* ordered Ga0.75Al0.25As0.5Sb0.5 (space group R3m), +2% axial strain in the [1-100] direction: GGA-PBEsol average transverse strain -0.521 %
* RuRh2Pt (space group I-4m2), +1% uniaxial strain along [001]: r²SCAN average transverse strain -0.303 %
* Mg-Ni-Al compound MgNi2Al (space group P4/mmm), +2.25% axial strain in the [110] direction: r²SCAN average transverse strain -0.614 %
* WZ indium phosphide, +1% axial strain in the [1-100] direction: r²SCAN average transverse strain -0.266 %
* ordered Mg0.2Cd0.8Te (space group R3m), +1.5% axial strain in the [1-100] direction: HSE average transverse strain -0.485 %
* ScBiS3 (scandium bismuth sulfide) (space group R3c), +1.6% axial strain in the [1-100] direction: HSE average transverse strain -0.533 %
* Zn2PBr (space group I-42d), -0.5% axial strain in the [001] direction: r²SCAN average transverse strain 0.196 %
* Li7TaO6 (space group R3), +1.2% uniaxial strain along [0001]: r²SCAN average transverse strain -0.331 %
* tetragonal zircon BiVO4 (space group I41/amd), +4.5% uniaxial strain along [001]: r²SCAN average transverse strain -1.510 %
* K2HgSiSe4 (space group I-42m), +1.2% axial strain in the [001] direction: r²SCAN average transverse strain -0.222 %
* Sr2NbO4 (strontium niobium oxide) (space group I4/mmm), +2% axial strain in the [110] direction: r²SCAN average transverse strain -0.654 %
* Li4AgCl5 (space group R3m), +1% uniaxial strain along [1-100]: r²SCAN average transverse strain -0.347 %
* Sn4SSe3 (space group R-3m), -1.2% uniaxial strain along [1-100]: r²SCAN average transverse strain 0.379 %
* ordered LiNbSe1.5S0.5 (space group P3m1), +3% axial strain in the [11-20] direction: HSE average transverse strain -0.664 %
* HfFeNiSi2 (hafnium iron nickel silicide) (space group I-4m2), -2.4% axial strain in the [001] direction: r²SCAN average transverse strain 0.748 %
* InSiTe3 (space group P-31m), -1.6% axial strain in the [1-100] direction: HSE06+D3 average transverse strain 0.366 %